{"formula": "loss of one H atom from adsorbed CH3N(C)CH2 to the Ni(111) surface, leaving CH3N(C)CH* and H*", "xc": "harmonic transition-state theory on RPBE//rev-vdW-DF2", "log10 of the forward rate constant in s⁻¹ (200 °C)": 5.9, "log10 of the forward rate constant in s⁻¹ (300 °C)": 7.3, "log10 of the forward rate constant in s⁻¹ (400 °C)": 8.2, "log10 of the backward rate constant in s⁻¹ (300 °C, per site at unit coverages)": 7.6}